* Co<sub>4</sub>NbTa (F-43m): r2SCAN meta-GGA Co–Co nearest-neighbor distance 2.39 Å, minimum niobium–cobalt bond distance d<sub>min</sub> 2.81 Å, minimum tantalum–cobalt bond distance d<sub>min</sub> 2.81 Å
* C<sub>11</sub>H<sub>24</sub>BrNO<sub>2</sub> (P-1): r2SCAN+rVV10 2p orbital population per N atom (occupied states) 2.6, barycentre of the filled part of the N 2p band referenced to the valence band edge E<sub>v</sub> -6.26 eV, 4p orbital population per Br atom (occupied states) 5.7, barycentre of the filled part of the Br 4p band referenced to the valence band edge E<sub>v</sub> -0.16 eV
* Ca3In (P63/mmc): r2SCAN meta-GGA interband contribution to ε<sub>2</sub> at 3 eV 6.3, interband contribution to ε<sub>2</sub> at 5 eV 3.6
* SnSc<sub>5</sub>Ge<sub>2</sub> (I4/mcm): r2SCAN meta-GGA V<sub>zz</sub> at the Sn nucleus 0.21 ×10²¹ V/m², electric field gradient asymmetry η at the tin nucleus 0.00, V<sub>zz</sub> at the Ge nucleus 4.83 ×10²¹ V/m², electric field gradient asymmetry η at the germanium nucleus 0.53, Ge quadrupolar coupling constant C<sub>Q</sub> (absolute value) 22.9 MHz, highest ν<sub>NQR</sub>(Ge) 3.73 MHz
* GeTeCl (P-1): r2SCAN+rVV10 electron effective mass in a direction tilted 18 degrees from the c axis 0.066 m0, effective mass of electrons at an angle of 16° to the crystallographic b axis 1.6 m0, conduction-band effective mass 18° off the bc-plane normal 3.1 m0
* ZnMg<sub>2</sub>Sr (P4/nmm): r2SCAN meta-GGA ΔH<sub>f</sub> -0.10 eV per atom
* monoclinic C₁₃H₉CdNO₄ (C2/c, monoclinic): r2SCAN+SOC SOC-induced valence-band spin splitting 0.00 meV, k-linear spin-splitting coefficient of the valence band 0.00 eV Å, spin-orbit-induced spin splitting in the conduction band 0.00 meV, k-linear conduction-band spin-splitting coefficient 0.00 eV Å
* Ga<sub>2</sub>PdRh (C2/m): r2SCAN meta-GGA mean atoms-in-molecules (AIM) charge on Rh -0.67 e, mean atoms-in-molecules (AIM) charge on Pd -0.53 e, mean atoms-in-molecules (AIM) charge on Ga 0.60 e
* Ni<sub>8</sub>ScY<sub>3</sub> (R3m): r2SCAN meta-GGA interband contribution to ε<sub>2</sub> at 0.5 eV 71, interband contribution to ε<sub>2</sub> at 0.75 eV 84, interband contribution to ε<sub>2</sub> at 1 eV 51, interband contribution to ε<sub>2</sub> at 1.25 eV 35, interband contribution to ε<sub>2</sub> at 1.5 eV 34, interband contribution to ε<sub>2</sub> at 2 eV 24
* YGe<sub>3</sub> (Cmcm): r2SCAN meta-GGA (remark: metallic, and in good metals electrons carry most of the heat) Pugh ratio (K/G) 1.41, longitudinal speed of sound 5.04 km/s, shear wave velocity 3.04 km/s, average sound velocity 3.36 km/s, Debye temperature (Θ<sub>D</sub>) 365 K, κ<sub>min</sub> 0.82 W/mK
* Co2Pd (Fd-3m): r2SCAN meta-GGA mean atoms-in-molecules (AIM) charge on Co 0.17 e, mean atoms-in-molecules (AIM) charge on Pd -0.34 e
* LiEu<sub>2</sub>CN<sub>2</sub>I<sub>3</sub> (Fd-3m): r2SCAN meta-GGA ΔH<sub>f</sub> -1.38 eV per atom
* AlGa<sub>2</sub>Ag (R3m): r2SCAN meta-GGA L* value 94, CIELAB a* 0.00, CIE 1976 b* coordinate 0.00, chroma C* 1
* Pr<sub>4</sub>K<sub>2</sub>O<sub>2</sub>Cl<sub>9</sub> (P2<sub>1</sub>/m): r2SCAN+rVV10 mean Bader atomic volume of potassium 21.3 Å³, mean Bader atomic volume of praseodymium 19.6 Å³, mean Bader atomic volume of oxygen 12.7 Å³, mean Bader atomic volume of chlorine 30.7 Å³
* AlZn<sub>9</sub>Ag<sub>2</sub> (P4/mmm): r2SCAN meta-GGA minimum silver–zinc bond distance d<sub>min</sub> 2.74 Å, minimum zinc–aluminum bond distance d<sub>min</sub> 2.74 Å, Zn–Zn nearest-neighbor distance 2.74 Å
* NbTaSe<sub>3</sub> (P2<sub>1</sub>/m): r2SCAN meta-GGA single-crystal elastic constant C11 97.9 GPa, single-crystal elastic constant C12 30.9 GPa, single-crystal elastic constant C13 45.1 GPa, single-crystal elastic constant C22 170 GPa, single-crystal elastic constant C23 48.8 GPa, single-crystal elastic constant C33 143 GPa
* TlBa<sub>3</sub>Br (P2<sub>1</sub>/m): r2SCAN+rVV10 single-crystal elastic constant C11 24.2 GPa, single-crystal elastic constant C12 19.5 GPa, single-crystal elastic constant C13 8.1 GPa, single-crystal elastic constant C22 30.7 GPa, single-crystal elastic constant C23 13.0 GPa, single-crystal elastic constant C33 23.7 GPa
* Mg<sub>2</sub>Ag<sub>3</sub>P<sub>5</sub>O<sub>16</sub> (P2/c): r2SCAN meta-GGA hole effective mass along the a axis 3.7 m0
* BaY2O4 (Pnma): r2SCAN meta-GGA valence-band separation E<sub>v1</sub> − E<sub>v2</sub> 0.00 eV
* Ni<sub>5</sub>USi<sub>3</sub> (Pnma): r2SCAN meta-GGA 6d orbital population per U atom (occupied states) 3.2, occupied U 6d band centre relative to E<sub>F</sub> -3.56 eV, 5f orbital population per U atom (occupied states) 2.9, occupied U 5f band centre relative to E<sub>F</sub> -0.86 eV, 3d orbital population per Ni atom (occupied states) 8.9, occupied Ni 3d band centre relative to E<sub>F</sub> -2.40 eV
* CaNi2Zn3 (P6/mmm): r2SCAN meta-GGA mean atoms-in-molecules (AIM) charge on Ca 1.37 e, mean atoms-in-molecules (AIM) charge on Ni -0.54 e, mean atoms-in-molecules (AIM) charge on Zn -0.10 e
* ZnMg<sub>3</sub>Po<sub>4</sub> (P-43m): r2SCAN+rVV10 electric field gradient asymmetry η at the polonium nucleus 0.00
* Ag6ZnGa (P-1): r2SCAN meta-GGA DOS at the Fermi level 0.37 per eV per atom
* FePdSbO6 (P-31c): r2SCAN+U shifted to the HSE06 gap direct absorption onset at α = 1 μm⁻¹ 2.91 eV, theoretical excess of the optical onset over the energy gap 0.15 eV, direct absorption onset at α = 10 μm⁻¹ 3.17 eV, absorption coefficient at 589 nm from direct transitions 0.00 per μm, ideal solar cell efficiency for a 0.5 μm thick absorber with direct absorption only 5.5 %